Calculated properties

Formula; Space group; Case; Functional; Remark; Surface formation energy [J/m2]
CaMgSi2P4; I-4; (100) surface, 9.5 Å film; HSE; doubtful: it includes the strain energy of another functional's geometry; 0.9